Calculated properties

CaMgSn2N4 in R-3m
functional: r²SCAN
mass per unit volume: 6.12 g/cc
E<sub>hull</sub> (compound itself excluded from the hull): 47 meV per atom
crystal binding energy relative to isolated atoms: 4.19 eV atom⁻¹